r²SCAN run on Si [Fd-3m], Cu on Si's site at the Frank partial of interstitial type, Burgers vector 1/3⟨111⟩, line along ⟨110⟩, fault plane (111), core structure: 5/7 ring, with every atom fourfold, one defect per 15.4 Å of line (remark: this method missed its lab check) finished: Eb to the dislocation (Eb > 0 attractive), EF − E_VBM = 0.16 eV = 1.97 eV, Eb to the dislocation (Eb > 0 attractive), EF − E_VBM = 0.42 eV = 2.12 eV
HSE06 on r²SCAN geometries run on amorphous multicomponent oxide with In, Ga and Zn cations in a mole ratio of 4:1:1, O atom (bonded to 3 In and 1 Zn at 2.08 to 2.43 Å), pristine structure from quench run 7 (remark: such values missed their lab check; a learned potential made the glass) finished: nuclear quadrupole coupling constant C_Q of ¹⁷O = -4.11 MHz
RPBE//rev-vdW-DF2 run on SiH2I on the Si-terminated (110) surface of Mo3Si precovered with 14.8 F/nm², slab area 1.35 × 10⁻¹⁴ cm² per cell (remark: the same calculation in rev-vdW-DF2 missed its lab check on clean surfaces; the surface itself rearranges; the layer rearranges into a lower form than its reference; the layer has a lower arrangement that the search missed; may include a further rebuilding of the surface) finished: formation energy relative to SiH4(g), HI(g) and H2(g) = 0.55 eV
harmonic transition-state theory on rev-vdW-DF2 run on adsorbed CH3CHCH2 → adsorbed CH3CCH2 + adsorbed H on θ-CuAl2(101) with Al/Cu termination (remark: this method missed its lab check on barriers) finished: log10 of the forward rate constant in s⁻¹ at 200 °C = 2.5, log10 of the forward rate constant in s⁻¹ at 300 °C = 4.3, log10 of the forward rate constant in s⁻¹ at 400 °C = 5.6, log₁₀(k_−1/s⁻¹), reverse step, per site with θ = 1 for each reacting adsorbate, T = 300 °C = 2.3, log10 of the reaction probability per incident gas molecule at 300 °C = -9.6
r²SCAN+rVV10//rev-vdW-DF2 run on reaction AlCpCl2* → AlCl2* + (Cp)* on Al-terminated Ni2Al3(10-11) (remark: the same calculation in rev-vdW-DF2 missed its lab check) finished: energy barrier for the surface reaction from the adsorbed initial state = 0.40 eV, ETS − E(gas-phase reactant) = -2.05 eV
r²SCAN on r²SCAN+rVV10 geometries run on CH3-terminated amorphous SiO2 (4.1 Si-CH3 nm⁻²), intact adsorbed OH, coverage 0.69 × 10¹⁴ cm⁻² (remark: one small patch, and a learned potential made the glass; at best metastable, as a reacted form is lower; a bond of the surface opens) finished: E_vac(with adsorbate) − E_vac(without adsorbate) = 0.17 eV
PBEsol + non-self-consistent spin-orbit coupling on rescaled r²SCAN geometries run on Al1 Ir1 [#221], free-standing 0.43 nm thick (111) film, 5 atomic layers thick, Al-terminated top and bottom, current in the [1-21] direction at 300 K (remark: not checked against measurements) finished: ballistic conductance per unit width = 3.33 G₀/nm, G_ballistic/A = 0.598 ×10¹⁵ S/m², area-normalized ballistic conductance relative to bulk = 1.93, conductivity relative to bulk at the same constant relaxation time = 0.827
HSE06 on r²SCAN geometries run on amorphous In-Zn mixed oxide with a molar In-to-Zn ratio of 2:1, O atom (bonded to 3 In and 1 Zn; 2.77 Å from the defect) at an O vacancy (charge +2; the missing O was bonded to 4 In; nearest metals In at 2.4 Å, In at 2.5 Å, In at 2.5 Å, In at 2.7 Å and Zn at 3.5 Å) (remark: such values missed their lab check; a learned potential made the glass) finished: nuclear quadrupole coupling constant C_Q of ¹⁷O = -3.39 MHz
harmonic transition-state theory on RPBE//rev-vdW-DF2 run on the reaction MoO2(acac)2* + O* → MoO2(acac)* + CH3C(O)2CHC(CH3)O* on Mo(111), acac: acetylacetonate (remark: the saddle is only one stage's, and another may be higher; the barrier may be too low, as DFT didn't follow the whole path; DFT didn't follow the whole path) finished: base-10 logarithm of the per-site forward rate constant in s⁻¹ at 200 °C and unit coverages = 0.1, base-10 logarithm of the per-site forward rate constant in s⁻¹ at 300 °C and unit coverages = 2.3, base-10 logarithm of the per-site forward rate constant in s⁻¹ at 400 °C and unit coverages = 3.8
PBEsol on r²SCAN geometries run on iron interstitial in amorphous HfO2, q = +3, midgap Fermi level, mean over the most stable site in each supercell (remark: not checked against measurements; a learned potential made the glass; the glass settled further in some cells) finished: solution energy relative to bulk Fe = 1.73 eV, solution energy (atomic Fe reference) = -3.93 eV
r²SCAN on HSE06 geometries run on 3C-SiC, Ag_{Si}, 3C polytype, charge 0, spin 3/2, about Td symmetry, nucleus: Si with 4 C at 1.85 to 1.89 Å, 3.12 Å from the atom with the most spin, mean of 12 alike (remark: the isotropic part lacks core polarization) finished: ²⁹Si Fermi contact term = 5.55 MHz, axial spin-dipolar term b of the ²⁹Si A-tensor (A∥ = a_iso + 2b) = -0.22 MHz
harmonic transition-state theory on r²SCAN+rVV10//rev-vdW-DF2 run on the reaction SiH4* → SiH3* + H* on Ni-terminated δ-Ni2Si(100) (axes b < a < c) precovered with 5.7 CO per nm², 1.05 nm² cell (remark: the same calculation in rev-vdW-DF2 missed its lab check on clean surfaces' barriers; the layer rearranges into a higher form than its reference, and a lower one may exist; no saddle was found on the path) finished: log₁₀(k_−1/s⁻¹), reverse step, per site with θ = 1 for each reacting adsorbate, T = 300 °C = 12.7, decadic logarithm of the reactive sticking coefficient at 300 °C in the absence of blocking by the layer = 0.0
RPBE on r²SCAN+rVV10 geometries run on ferroelectric o-phase (Pca21) Hf0.5Zr0.5O2 (001) layer between two grounded Ta-terminated TaN (111) contacts, 8 cation planes thick, ordered alloy, rock-salt TaN strained to fit the film, abrupt single-domain model, polarization counted from cubic fluorite, with 1 O added for each outermost cation at its top interface, polarized away from the top interface (remark: not checked against measurements; an electrode reconstructed in the reference capacitor; includes any change in the interface's reconstruction) finished: energy relative to the stoichiometric interface (O2 reference at 0 K, uncorrected) = -4.01 eV per O added
r²SCAN run on HfZrO4 [Pc], Al on Zr's site next to Ta on Hf's site, an ordered alloy, in its lowest form at each charge (remark: not checked against measurements) finished: lowest principal value of the defect elastic dipole, q = -2, Fermi energy at the valence-band maximum (expansion positive) = -4.9 eV, P2 (principal elastic dipole components ordered P1 ≤ P2 ≤ P3, positive = expansive), q = -2, EF = E_VBM = 0.2 eV, largest principal value of the elastic dipole tensor in charge state -2 with the Fermi level at the VBM (positive for lattice expansion) = 9.7 eV
r²SCAN run on C1 Mo2 [#60], Re diffusing by the vacancy mechanism, substituting for Mo, with an Mo vacancy partner, cell setting a < c < b finished: QB(Re, TS) from Bader charge analysis = 0.50 e, local magnetic moment on Re in the transition state = 0.31 μB, relaxation volume ΔV_rel at the transition state = -2.4 Å3, minimum Re-C distance at the transition state = 2.03 Å, minimum Re-Mo distance at the transition state = 2.51 Å
r²SCAN+rVV10//rev-vdW-DF2 run on CH3CH2O adsorbate on Ru(0001) precovered with acetylacetonate (acac) at an areal density of 2.5 nm⁻², 1.59 nm² cell, acac: acetylacetonate (remark: the same calculation in rev-vdW-DF2 missed its lab check on clean surfaces; an adsorbed state may be short-lived; the clean surface's cell may differ in width) finished: adsorption energy relative to that on the clean surface (positive = destabilized) = 0.49 eV
LDA on PBEsol geometries run on Ir [Fm-3m], randomly placed Ge atoms on Ir sites, 2.9 per 100 lattice sites finished: Fermi-level DOS per atom = 0.88 states/(eV atom)
r²SCAN run on monoclinic HfO2, V_{O}–Sr_{Hf}, charge state 0, at the O site coordinated by 3 Hf at 2.04–2.14 Å finished: q_Bader(O) for one atom 2.4 Å from the defect center = -1.29 e, q_Bader(O) for one atom 2.5 Å from the defect center = -1.29 e, average Bader charge of 2 O atoms 2.6 Å from the defect center = -1.33 e, q_Bader(O) for one atom 2.7 Å from the defect center = -1.34 e, q_Bader(Hf) for one atom 2.8 Å from the defect center = 2.57 e, Bader charge of one O atom 3.0 Å from the defect center (lower value of the 2 types at that distance) = -1.39 e
HSE06 ΔSCF on r²SCAN+rVV10 geometries run on bare AlN(10-10), O atom (in C4H10AlO; bonded to C and Al, and to Al of the surface) of reacted AlMe2(OiPr) (split into C4H10AlO (on Al and N) and CH3 (on Al)), coverage 0.59 per nm² (remark: its lab check passed, but had no case like this; other products may be lower) finished: O 1s binding energy (referenced to the vacuum level of the adsorbate-free surface, calibrated to one measured line) = 537.16 eV
r²SCAN+rVV10 on rev-vdW-DF2 geometries run on bare (100) surface of MgO, ordered monolayer of the phosphonic acid C4H11O3P (R-PO(OH)2 → RPO3H* + H*, R = butyl, H* on a surface anion), 3.79 × 10¹⁴ molecules/cm², 1 per cell (remark: this kind of calculation missed its lab check; such changes were mostly too negative) finished: ΔΦ (vacuum level shift, no band bending) = 1.12 eV
PBEsol on r²SCAN+rVV10 geometries run on anatase-type TiO2–SiO2 superlattice with (100) stacking, 3 and 1 cation planes in turn, stress-free, space group Pmma, the ideal anatase cell's axes (remark: this method missed its lab check) finished: electronic contribution to the permittivity along a = 5.94, ε∞ (E ∥ b) = 6.14, high-frequency dielectric constant along c = 5.64
HSE06 run on an Al vacancy near the interface of pseudomorphic Al0.25Ga0.75N on GaN(0001), 6.1 Å into the Al0.25Ga0.75N from interface 2, the N face, (000-1), of GaN against Al0.25Ga0.75N, at a site bonded to 4 N (remark: one site in one model; not converged with the cell's size; this method missed its lab check) finished: defect transition level (-2/-3) above EV of GaN = 2.05 eV, CTL (-2/-3) depth below the GaN CBM = 1.16 eV, defect transition level (-2/-3) above EV of Al0.25Ga0.75N = 2.32 eV, CTL (-2/-3) depth below the Al0.25Ga0.75N CBM = 1.39 eV
RPBE on r²SCAN geometries run on Ir1 O2 [#136], dissolved Li, rich limits from the elemental reference phases or the onset of spontaneous vacancy formation, neglecting secondary compound phases (remark: not checked against measurements) finished: equilibrium interstitial diffusion activation energy Q in the Ir-rich limit, measured from its lowest-energy site = 1.10 eV, equilibrium interstitial diffusion activation energy Q in the O-rich limit, measured from its lowest-energy site = 2.93 eV
r²SCAN run on amorphous In-Ga oxide (In:Ga = 1:1), In atom (bonded to 4 O; 3.51 Å from the defect) at an O vacancy (charge 0; the missing O was bonded to 1 In and 2 Ga; nearest metals Ga at 1.5 Å, Ga at 1.7 Å, In at 2.3 Å, In at 3.5 Å and In at 3.6 Å) (remark: such values missed their lab check, which had only other elements; a learned potential made the glass) finished: nuclear quadrupole interaction constant C_Q(¹¹⁵In) = 319 MHz, asymmetry parameter of the nuclear quadrupole interaction = 0.82